Calculated properties

adsorbed atomic N on an unpassivated amorphous HfO2 surface, coverage 0.84 per nm² by r2SCAN+rVV10 (remark: one small patch, and a learned potential made the glass; a bond of the surface opens) → net Bader charge of the adsorbate -0.58 e, E_vac(after adsorption) − E_vac(before adsorption) -0.08 eV, absolute Hirshfeld spin moment of the adsorbate 0.57 Bohr magnetons
cubic diamond (carbon), nickel on a lattice site (Ni_{C}), charge +1, spin 1/2, about C2v symmetry, nucleus: Ni with 4 C at 1.75 to 1.78 Å, part of the defect and with the most spin by PBEsol on HSE06 geometries (remark: transition-metal guests' couplings missed their lab check; the orbital term is left out, and may be large) → ⁶¹Ni anisotropic hyperfine interaction constant b (A∥ = a + 2b) -45.2 MHz
adsorbate-free β-Si3N4(0001), C atom (bonded to 3 C) of intact adsorbed Ru(EtCp)2, coverage 0.67 per nm² by r2SCAN+rVV10 (remark: the surface is metastable, as it has a lower form; partly dissociated, with a bond stretched by over 18%) → shortest C-C bond distance 1.37 angstrom, largest bond length d(C–C) 1.49 angstrom, z coordinate relative to the highest non-hydrogen atom of the slab without adsorbate 2.3 angstrom
perovskite BaZrO3 with 1 Al_Zr and 1 Ta_Zr substitutions in 8 formula units, lowest arrangement found, stress-free, space group Pm-3m by r2SCAN+rVV10 (remark: not checked against measurements) → effective coordination number (ECoN) of Zr 6, largest deviation of Zr from its ideal lattice site 0.00 angstrom, average distance from Al to its bonded neighbors 2.006 angstrom, minimum Al bond distance d_min 2.006 angstrom, effective coordination number (ECoN) of Al 6, largest deviation of Al from its ideal lattice site 0.00 angstrom
the reaction SiI2N(CH3)2* → N(CH3)2* + SiI2* on Si-terminated Mo5Si3(110) by harmonic transition-state theory on rev-vdW-DF2 (remark: this method missed its lab check on barriers) → log10 of the forward rate constant in s⁻¹ at 200 °C 8.6, log10 of the forward rate constant in s⁻¹ at 300 °C 9.5, log10 of the forward rate constant in s⁻¹ at 400 °C 10.1, log10 of the reverse rate constant in s⁻¹ at 300 °C, per site at unit coverages 2.6
the gas-phase dissociative ionization e⁻ + SnH3(OSiMe3) → SnH2(OSiMe3) + H⁺ + 2 e⁻ by CCSD(T)//ωB97X-D3(BJ) (remark: not checked against measurements) → thermochemical threshold at 0 K 16.78 eV
α-quartz silica, complex of gallium replacing silicon and the lithium interstitial (Ga_{Si}–Li_{i}), charge -1, spin 1/2, about C1 symmetry, nucleus: Ga with 4 O at 1.85 to 2.11 Å, part of the defect and with the most spin by HSE06 (remark: this charge is never the stable one; the isotropic part lacks core polarization) → smallest-magnitude principal value of the ⁶⁹Ga hyperfine tensor 4131 MHz, gallium-69 hyperfine parameter along the principal axis of second-strongest coupling 4135 MHz, gallium-69 hyperfine parameter along the principal axis of strongest coupling 4305 MHz
F-terminated Si0.5Ge0.5(100)-(2×1) with one F per dimer atom, etch step (*Ge)(*GeF)(*Si)SiF + H(g) → (*GeF)(*Si)SiHF + *Ge• (H• breaking the Si-Ge back bond, from the Si side), at a site with one Si that starts bonded to F at 1.59, Si at 2.35, Ge at 2.39 and Ge at 2.47 Å, whose 2.39 Å bond breaks, 1.22 nm² cell by r2SCAN+rVV10 (remark: one random arrangement of the alloy) → change in outward dipole moment per cell from the initial surface to the adsorbed products 0.05 e Å
interstitial H near the interface of amorphous Al2O3 on amorphous SiO2, 3.0 Å into the amorphous Al2O3 from interface 1, bonded to 1 O at charge +1, bonded to 2 Al at charge -1 by TASK (remark: one site in one model; a metastable level in HSE06; includes a wider rearrangement of the stack; the H stays a proton, with its electrons on the stack's own atoms; its depth differs with its charge; the same calculation in HSE06 missed its lab check) → thermodynamic transition level ε(+1/0) relative to the valence band maximum of amorphous Al2O3 4.20 eV
reaction SiH3N(CH3)2* → N(CH3)2* + SiH3* on Co/Si-terminated CoSi(100) precovered with 3.4 N(CH3)2 per nm², 1.17 nm² cell by optB88-vdW//rev-vdW-DF2 (remark: the same calculation in rev-vdW-DF2 missed its lab check on clean surfaces' barriers; the layer rearranges into a higher form than its reference, and a lower one may exist; it may split as it lands; the barrier may be too high, as the path starts above the reactants' lowest state) → intrinsic activation energy of the surface step, from the adsorbed reactant 1.51 eV
polar orthorhombic (Pca21) HfO2 with Y on 6.25% of the cation sites and W on 3.12% of the cation sites, stress-free, one quasi-random Hf29Y2WO64 cell, uniform polarization reversal with the polar and spacer layers swapping roles by LDA (remark: not checked against measurements; another path to the same state is lower) → ferroelectric switching barrier 125.3 meV per formula unit
the reaction CH3CH2OH* → CH3CH2O* + H* on Ir(111) precovered with 2.9 PF3 per nm², 1.03 nm² cell by RPBE//rev-vdW-DF2 → intrinsic activation energy of the surface step, from the adsorbed reactant 0.90 eV, transition-state energy relative to the separately adsorbed products 0.42 eV, ΔETS relative to the clean surface (gas-phase reference for both) 0.09 eV
reaction Hf(N(CH3)2)3Cp(NH)* → Hf(N(CH3)2)2Cp(NH)* + N(CH3)2* on Hf/N-terminated HfN(100) by RPBE//rev-vdW-DF2 → intrinsic activation energy of the surface step, from the adsorbed reactant 0.36 eV
amorphous In-Ga-Zn oxide (In:Ga:Zn = 10:1:1), O atom (bonded to 4 In at 2.11 to 2.18 Å), defect-free, quenched sample 6 by r2SCAN (remark: such values missed their lab check; a learned potential made the glass) → ¹⁷O C_Q 2.03 MHz, asymmetry parameter η of the electric field gradient tensor 0.83
the first transition state in the aqueous cleavage of the Si-N bond of Si(NH2)2(OH)-NHSiH3 (a cluster model of silicon nitride) by H3PO4, 1 further explicit water, etchant at 1 mol/L, associative path; at this point: Si-O forms and H transfer by B3LYP-D4/C-PCM (remark: the vibrations don't confirm a saddle) → silicon–nitrogen separation along the bond to the leaving group 1.691 angstrom, imaginary frequency magnitude 24 cm^-1, interatomic distance r(Si-O) for the developing bond 3.262 angstrom, bond angle between the attacking and departing groups 73 degrees
oxygen vacancy (V_O) in the vicinity of the Al2O3/Si(001) interface, 1.0 Å into the amorphous Al2O3 from interface 2, the lower (001) face of Si against Al2O3, at a site bonded to 2 Al + 1 Si by TASK (remark: one site in one model; shallow levels aren't counted; a nearby site is lower; a lower state of another sort isn't counted) → thermodynamically stable charge state across the entire band gap of Si 0.00 e
gas-phase reaction MoO2Br2 + Si(NH2)(OSiH3)3 → MoO2(NH2)Br + SiBr(OSiH3)3, second reactant: a molecular model of an amino group on oxide; surface modeled: silicon oxynitride by ωB97M-V//ωB97X-D3(BJ) (remark: not checked against measurements) → ΔrG(300 °C, 1 bar) 18.1 kJ/mol, ΔrG(400 °C, 1 bar) 18.5 kJ/mol
Sc,W co-doped antipolar orthorhombic Pbca ZrO2 with 12.5% Sc and 6.25% W on the cation sites, stress-free, one quasi-random Zr26Sc4W2O64 cell by r2SCAN+rVV10 → O effective coordination number 3.3, mean bond length at O sites 2.125 angstrom
silicon (Si), complex of zinc on a lattice site and the chromium interstitial (Zn_{Si}–Cr_{i}), charge 0, spin 2, about Cs symmetry, nucleus: Si with 4 Si at 2.33 to 2.41 Å and 1 Cr at 2.55 Å, 2.55 Å from the atom with the most spin by DD-PBE0 on HSE06 geometries (remark: the isotropic part lacks core polarization) → isotropic hyperfine constant a(²⁹Si) 8.96 MHz, anisotropic ²⁹Si hyperfine constant b (A∥ = a + 2b) 0.83 MHz
gallium arsenide (GaAs), complex of silicon replacing gallium and an arsenic monovacancy (Si_{Ga}–V_{As}), charge 0, Cs symmetry, local vibrational mode: the 3rd highest of 3 by RPBE at r2SCAN's lattice (remark: may lie within the host's longitudinal optical band) → ω_harm (64-site cell, 1 k-point) 298 cm^-1
bare Mo(110), band of the antisymmetric C-H stretch of CH3 bonded to N (2 modes per cell) at the reacting site before the step NMe2* + H* → HNMe2 (earlier: HNMe2 dissociates at a bond to H), 1.1 nm² cell by rev-vdW-DF2 (remark: not checked against measurements) → IIR per cell (E ⊥ surface) 1.1 km/mol
the reaction Rh(acac)(CO)2* → Rh(CO)2* + acac* on Rh(211) precovered with 7.9 O per nm², 1.78 nm² cell, acac: acetylacetonate by optB88-vdW//rev-vdW-DF2 (remark: the same calculation in rev-vdW-DF2 missed its lab check on clean surfaces' barriers; the surface itself rearranges; DFT didn't follow the whole path) → intrinsic activation energy of the surface step, from the adsorbed reactant 0.73 eV, ETS relative to the gas-phase reactant -1.13 eV
monoclinic zirconia (P21/c), complex of silicon replacing zirconium and tantalum replacing zirconium (Si_{Zr}–Ta_{Zr}), in its lowest form at each charge by DD-r2SCAN (remark: not checked against measurements) → algebraically smallest eigenvalue of Pij, the elastic dipole tensor, in the -1 charge state with EF at the valence-band edge (positive if the crystal expands) -7.3 eV, intermediate principal value of the elastic dipole tensor (positive = expansive) for charge state -1, Fermi level at the VBM 5.5 eV, highest principal component of the elastic dipole tensor, P_max (charge state -1, Fermi level at the valence band maximum, positive for expansion of the host) 9.4 eV
magnesium substituting for Al at the Σ11 (113)[1-10] symmetric tilt grain boundary in L1₂ Al3Sc, 1.81 solute atoms per nm² by PBEsol + Landauer transport (remark: the same calculation in r2SCAN missed its lab check on pure metals' clean boundaries; may not be converged) → solute contribution to the specific grain boundary resistance -0.070 fΩ m², resistance-area product 1.65 fΩ m², average reflection probability R 48.6 %, Landauer G/A 0.2953 ×10¹⁵ S/m²